Simulation summary

Ru2CuZn9 (space group P4/mmm), neutral Ru-on-Zn antisite (site 3 of 4), 48-atom cell by r2SCAN → density of states within about 0.4 eV of the Fermi energy 0.479 states/eV per atom
MgZrO3 (space group R-3), (11-20) surface, 8.0 Å film by r2SCAN+SOC → ionization energy 6.59 eV
C₃NbTa₃V₂ (space group Cm), neutral tantalum vacancy (Vac_Ta) (site 3 of 3), 27-atom cell, from the pure elements by r2SCAN → E_f 5.00 eV
LaScAl2 (space group Fm-3m), Y substituting for Sc, 1 in 8 by HSE12s → density of states within about 0.4 eV of the Fermi energy 0.369 states/eV per atom
AlMoN₂ (space group P3m1), (11-20) surface, 4.5 Å film by r2SCAN+SOC → density of states within about 0.2 eV of the Fermi energy 0.260 states/eV per atom
C₃NTi₃V (space group R3m), (11-20) surface, 4.5 Å film by r2SCAN → workfunction 3.99 eV
AgCo₂Cu (space group I4/mmm) by r2SCAN+rVV10 → density of states within about 0.4 eV of the Fermi energy 0.565 states/eV per atom, spin polarization near the Fermi level -52.60 %, largest local spin magnetic moment μ_spin 2.019 Bohr magnetons
BaO₃ (space group Aea2), (010) surface, 10.7 Å film by r2SCAN → surface energy 0.41 J/m2
AuZr₈ (space group I4/mmm), (100) surface, 9.6 Å film by BEEF-vdW → density of states within about 0.2 eV of the Fermi energy 1.387 states/eV per atom
Pd7BiTe2 (space group I4/mmm), (100) surface, 8.7 Å film by HSE06 (remark: doubtful: it includes the strain energy of another functional's geometry) → surface energy 0.47 J/m2
AuV₈ (space group I4/mmm), (100) surface, 4.4 Å film by r2SCAN → workfunction 3.71 eV
AuNi₂Zn (space group Pmmn), (100) surface, 8.5 Å film by LDA (remark: doubtful: the cells may differ in a second way, such as a distortion that only some of them made, so their differences needn't come from the stated change) → density of states within about 0.2 eV of the Fermi energy 1.051 states/eV per atom